First-principles data

At the r2SCAN+D3(BJ) level, HfSnSe2Te2 [Pm] shows a minimum first-shell coordination distance d_min of Se of 2.587 Å and a largest Se–ligand distance in the first coordination shell of 2.885 Å.
According to HSE, Hg3HfSe2Br6 [P21/c] has a minimum first-shell coordination distance d_min of Se of 2.528 Å and a largest Se–ligand distance in the first coordination shell of 2.552 Å.
According to r2SCAN+D3(BJ), HfZrTi2S4Se4 [C2/m] has a minimum first-shell coordination distance d_min of Se of 2.565 Å and a largest Se–ligand distance in the first coordination shell of 2.659 Å.
According to r2SCAN+rVV10, C5RuSe5 [C2/c] has a minimum first-shell coordination distance d_min of Se of 1.676 Å and a largest Se–ligand distance in the first coordination shell of 1.691 Å.